| Crystal | Space group | System | measured | Functional | Remark | Result |
|---|---|---|---|---|---|---|
| AcPaPt2Ge2 | P-3m1 | - | - | r2SCAN | - | unsigned quadrupole coupling constant (QCC) of Ge 0.838 MHz; highest nuclear quadrupole resonance frequency of germanium 0.140 MHz |
| SrLaMgTaO₆ | No. 7 | W_Ta, growth conditions giving the lowest defect formation energy | - | r2SCAN with HSE06 band edges | - | formation energy at the VBM for charge state +1 -3.54 eV; formation energy at the VBM for charge state 0 0.62 eV; formation energy at the VBM for charge state -1 5.26 eV; formation energy at the VBM for charge state -2 10.32 eV; formation energy at the VBM for charge state -3 16.29 eV |
| CoAsS | P213 | - | CoAsS (cobaltite, Pca21): band gap 0.5 eV | GW (G0W0 from r2SCAN) | - | calculated minimum vertical gap between the valence and conduction bands 1.59 eV; quasiparticle residue at the top of the valence band 0.75; calculated fundamental gap including spin–orbit effects 1.34 eV; calculated lowest direct energy gap with spin–orbit effects 1.58 eV |
| ZrTiCo | Imma | - | - | r2SCAN+SOC | - | MAE/V 0.011 MJ/m³; E_MCA 0.0033 meV per magnetic atom |
| CeHoZn₂As₂O₂ | No. 99 | - | - | r2SCAN | 4f levels left out | distance to the convex hull 9 meV/atom |
| Ca₂Pt₂Si₃ | No. 63 | - | - | r2SCAN | - | principal component of the electric field gradient at the platinum site -18.0 ×10²¹ V/m²; ηQ(Pt) 0.39 |
| PtAuIn₄ | No. 123 | Mössbauer signal from 197Au nuclei | - | r2SCAN | - | ΔEQ(Au) -0.14 mm/s; principal component of the electric field gradient at the gold site -1.29 ×10²¹ V/m²; ηQ(Au) 0.00 |
| monolayer MoSSe (Se side down) on Ir(110) | - | - | - | r2SCAN+rVV10 | - | change in vacuum level upon adsorption of the 2D material 0.288 eV |
| MgAgAu₂Zn₂ | No. 164 | Mössbauer signal from 197Au nuclei | - | r2SCAN | - | ΔEQ(Au) 1.02 mm/s; principal component of the electric field gradient at the gold site 9.60 ×10²¹ V/m²; ηQ(Au) 0.00 |
| 6-manganese tetraphosphide | - | - | - | r2SCAN+SOC | The undoped crystal's own electrons and holes change the coefficient by 10 μV/K or more up to 10¹⁸ per cm³ at 600 K and up to 10¹⁹ at 900 K, and the second set's often at heavier doping and lower temperature too. Those values hang on the gap, and on giving electrons and holes the same relaxation time. r2SCAN usually makes a gap too narrow | undoped thermopower S at 300 K with relaxation time inversely proportional to the DOS 868 μV K⁻¹ |
| SrPdP | No. 194 | - | - | r2SCAN | - | daylight transmission at 10 nm thickness 42 % |
| HfSnO₄ | No. 65 | Hf_Sn, growth conditions giving the lowest defect formation energy | - | r2SCAN with HSE06 band edges | - | formation energy (EF = Eg/2) 0.25 eV |
| KAsF6 | R-3m | S on F's site | - | r2SCAN with HSE06 band edges | further charges may be stable | (3+/2+) charge transition level above the VBM 1.87 eV |
| Zr₃MnRh₂ | No. 65 | - | - | r2SCAN+SOC | - | Mn orbital moment for magnetization along the c axis 0.002 μB; Mn orbital moment for magnetization along the b axis 0.004 μB |
| NbFeIrPt | No. 119 | - | - | r2SCAN+SOC | - | MAE/V 0.021 MJ/m³; E_MCA 0.0076 meV per magnetic atom |
| La3CuSiSe7 | P63 | electrons | - | r2SCAN+SOC | - | S at carrier concentration 1e+21 cm⁻³ and T = 900 K -63 μV K⁻¹ |
| Cd4BeSe5 | I-4 | - | - | r2SCAN+rVV10 | - | u_rms,∥c(Cd, 298 K) 0.135 Å; square root of the mean-square displacement (MSD) of Cd along an axis normal to c at 298 K 0.136 Å; u_rms,∥c(Be, 298 K) 0.115 Å; square root of the mean-square displacement (MSD) of Be along an axis normal to c at 298 K 0.116 Å; u_rms,∥c(Se, 298 K) 0.114 Å; square root of the mean-square displacement (MSD) of Se along an axis normal to c at 298 K 0.114 Å |
| Ca6Ge2N | Fm-3m | - | - | r2SCAN | - | average volume per atom 24.8 Å^3/atom |
| BaHg₂Tl₂ | No. 136 | - | - | r2SCAN | - | ηQ(Tl) 0.04 |
| SrTa₄O₁₁ | No. 182 | holes in the valence band | - | HSE06+SOC | - | maximum S²σ/τ at 600 K 17 ×10¹⁰ W/(m K² s) |
| Rb₃Ag₂CuCl₈ | No. 12 | - | - | r2SCAN+U+rVV10 | - | principal component of the electric field gradient at the silver site -13.5 ×10²¹ V/m²; ηQ(Ag) 0.09; principal component of the electric field gradient at the copper site -8.81 ×10²¹ V/m²; ηQ(Cu) 0.09; unsigned quadrupole coupling constant (QCC) of Cu 46.9 MHz; highest nuclear quadrupole resonance frequency of copper 23.5 MHz |
| bismuth monotelluride | No. 164 | holes in the valence band | - | HSE06+SOC | - | maximum S²σ/τ at 300 K 5.1 ×10¹⁰ W/(m K² s); maximum S²σ/τ at 600 K 4.1 ×10¹⁰ W/(m K² s); maximum S²σ/τ at 900 K 2.3 ×10¹⁰ W/(m K² s) |
| Hf₂IrAu | No. 123 | - | - | r2SCAN | - | principal component of the electric field gradient at the hafnium site 2.71 ×10²¹ V/m²; unsigned quadrupole coupling constant (QCC) of Hf 221 MHz; highest nuclear quadrupole resonance frequency of hafnium 47.3 MHz; principal component of the electric field gradient at the iridium site -7.95 ×10²¹ V/m²; ηQ(Ir) 0.00 |
| Sr₄Zr₃TiO₁₂ | No. 2 | Al_Ti, growth conditions giving the lowest defect formation energy | - | r2SCAN with HSE06 band edges | further charges may be stable | formation energy (EF = Eg/2) 0.18 eV |